1. monoclinic Zn(OCN)2 in C2/m, monoclinic: rev-vdW-DF2 magnetic moment per atom 0.00 μ_B/atom
2. orthorhombic Li6Y3Si5 in Immm, orthorhombic: DFT-PBE V/N 17.5 Å³/atom
3. tetragonal KOH in P4/nmm, tetragonal: DFT-r2SCAN volumetric mass density 2.30 g/cm³, formation energy with respect to competing phases 40 meV/atom, atomization energy per atom 3.41 eV atom⁻¹; vs observed: KOH (P21/m): cohesive energy 980.82 kJ/mol (298 K); KOH (α, P21/m): density 2.12 g/cm³ (298 K)
4. cubic Ba2FeZrO6 in Fm-3m, cubic: r2SCAN+U maximum local magnetic moment 3.64 μB, magnetization 0.00 T, magnitude of the spin polarisation P at the Fermi energy 0.0 %, energy change from FM to the most stable non-FM ordering -8 meV per magnetic atom
5. triclinic Rb2(OH)2·H2O in P1, triclinic: r2SCAN+rVV10 volumetric mass density 3.27 g/cm³, atomization energy per atom 3.54 eV atom⁻¹
6. KLi2NbO4 in P21/m: DFT-r2SCAN magnetic moment per atom 0.00 μ_B/atom
7. Co2Ni2B in Ibam: DFT-r2SCAN maximum local magnetic moment 1.68 μB, magnetization 0.98 T, magnitude of the spin polarisation P at the Fermi energy 45 %, energy change from FM to the most stable non-FM ordering 12.8 meV per magnetic atom
8. tetragonal V2H in I-42d, tetragonal: DFT-r2SCAN enthalpy of formation -0.17 eV atom⁻¹
9. orthorhombic ZrZn2Al2 in Cmmm, orthorhombic: DFT-r2SCAN shear modulus μ 68.9 GPa, elastic modulus 170 GPa
10. monoclinic Sr8Mn2FeN8 in C2/m, monoclinic: DFT-r2SCAN volumetric mass density 4.52 g/cm³, formation energy with respect to competing phases -1 meV/atom, atomization energy per atom 4.21 eV atom⁻¹, N(EF) 0.20 per eV per atom
11. tetragonal NaNiGe in I-42m, tetragonal: DFT-r2SCAN computed bandgap 0.00 eV
12. orthorhombic CsLiAu2Te2 in Cccm, orthorhombic: DFT-r2SCAN computed bandgap 1.71 eV
13. orthorhombic Rb3NiO3 in Amm2, orthorhombic: DFT-r2SCAN volumetric mass density 4.14 g/cm³, atomization energy per atom 3.45 eV atom⁻¹
14. monoclinic Na2CuFeO4 in P21/m, monoclinic: DFT-r2SCAN V/N 10.3 Å³/atom
15. trigonal Mn2PtTe3I2 in P-3m1, trigonal: r2SCAN+rVV10 magnetic moment per atom 0.00 μ_B/atom
16. orthorhombic RbSbTeO6 in Imma, orthorhombic: DFT-PBE enthalpy of formation -1.31 eV atom⁻¹
17. monoclinic YCoRu3B4 in P21/m, monoclinic: DFT-r2SCAN V/N 11.1 Å³/atom
18. tetragonal LiRuSi in P4/nmm, tetragonal: DFT-r2SCAN V/N 17.0 Å³/atom
19. LaThAl2 in I-4m2: DFT-r2SCAN (remark: the magnetic order is undecided) maximum local magnetic moment 0.19 μB, magnetization 0.00 T, magnitude of the spin polarisation P at the Fermi energy 0.0 %, energy change from FM to the most stable non-FM ordering -1.2 meV per magnetic atom
20. tetragonal TaV2O6 in P42/mnm, tetragonal: r2SCAN+rVV10 maximum local magnetic moment 1.19 μB, magnetization 0.37 T, magnitude of the spin polarisation P at the Fermi energy 100 %, energy change from FM to the most stable non-FM ordering 21 meV per magnetic atom
21. tetragonal Ra2CaBr6 in I4/m, tetragonal: r2SCAN+rVV10 magnetic moment per atom 0.00 μ_B/atom
22. K3Au3Bi2 in I-43m: r2SCAN+rVV10 magnetic moment per atom 0.00 μ_B/atom
23. rhombohedral Ce3Ni7Al13Ge6 in R3m, rhombohedral: DFT-r2SCAN V/N 17.0 Å³/atom
24. Cs6SbOBr in F-43m: r2SCAN+rVV10 computed bandgap 0.23 eV
25. cubic Tl2TiCl6 in Fm-3m, cubic: DFT-HSE06 computed bandgap 3.00 eV
26. rhombohedral Sr3Re2O9 in R-3m, rhombohedral: DFT-r2SCAN enthalpy of formation -2.50 eV atom⁻¹
27. TiZnSn in P63/mmc, no spin: DFT-r2SCAN volumetric mass density 7.24 g/cm³, atomization energy per atom 3.23 eV atom⁻¹, N(EF) 1.31 per eV per atom
28. hexagonal YCo3Zn2 in P6/mmm, hexagonal: DFT-PBE maximum local magnetic moment 1.34 μB, magnetization 0.45 T, magnitude of the spin polarisation P at the Fermi energy 42 %, energy change from FM to the most stable non-FM ordering 10 meV per magnetic atom
29. hexagonal Mo2CoBe3 in P63/mmc, hexagonal: PBEsol+DMFT at 600 K with a fixed double counting, paramagnetic band gap of the paramagnetic state from DMFT 0.0 eV, m*/m_DFT from DMFT 1.2, linear specific-heat coefficient γ (DMFT, per f.u.) 12.4 mJ/(mol K²), largest DMFT instantaneous local moment m_inst along the spin quantisation axis 1.74 μB, max. long-lived local moment mz (DMFT, PM phase) 0.2 μB
30. Ba2TaRhSe6 in P-3m1: DFT-HSE06 computed smallest direct gap 0.97 eV
31. orthorhombic RbNa2AuO2 in Pnnm, orthorhombic: DFT-PBE shear modulus μ 17 GPa, elastic modulus 43 GPa
32. NaNi3O6 in Cm: r2SCAN+U computed smallest direct gap 0.84 eV